First-principles data

DFT (r2SCAN) predicts that Tm2Cu2O5 in Pna21 has a formation energy from the elements of -2.54 eV per atom. DFT (r2SCAN) predicts that rhombohedral Cs2LiAg3F12 (cesium lithium silver fluoride) in R-3, No. 148 has a formation energy from the elements of -1.93 eV per atom. DFT (r2SCAN) predicts that orthorhombic Ca3BiO3Cl3 in Pnma, No. 62 has a formation energy from the elements of -2.60 eV per atom. DFT (r2SCAN) gives hexagonal intermetallic Ti5Co3 in P63/mcm, No. 193 a formation energy from the elements of -0.18 eV per atom. r2SCAN+U predicts that monoclinic Rb2Mn(SO4)F3 in P21/c, No. 14 has a formation energy from the elements of -2.42 eV per atom. DFT (r2SCAN) predicts that trigonal IrPd2Sb6 (iridium palladium antimonide) in P-31m, No. 162 has a formation energy from the elements of -0.28 eV per atom. DFT (r2SCAN) gives orthorhombic Ti4C2P in Cmcm, No. 63 a formation energy from the elements of -1.09 eV per atom. DFT (r2SCAN) predicts that Nd2ONCl in P3m1 has a formation energy from the elements of -2.67 eV per atom. r2SCAN+rVV10 gives TlHgScCl6 in P-31c a formation energy from the elements of -1.64 eV per atom. DFT (r2SCAN) predicts that V3Mn4Ge in Pmmm has a formation energy from the elements of -0.25 eV per atom. DFT (r2SCAN) gives monoclinic intermetallic La4Pd2Cu5 in P2/m, No. 10 a formation energy from the elements of -0.31 eV per atom. DFT (r2SCAN) predicts that cubic Na14Ba14CaN6 (sodium barium calcium nitride) in Fm-3m, No. 225 has a formation energy from the elements of -0.36 eV per atom. DFT (r2SCAN) predicts that La4AgO7 in C2/m has a formation energy from the elements of -3.12 eV per atom. r2SCAN+rVV10 predicts that Ba2AlSiP in P21/m has a formation energy from the elements of -0.77 eV per atom. DFT (r2SCAN) gives monoclinic K(H3PO4)(H2PO4) in P21/c, No. 14 a formation energy from the elements of -1.79 eV per atom. r2SCAN+rVV10 gives La2InBi in Cmcm a formation energy from the elements of -0.94 eV per atom.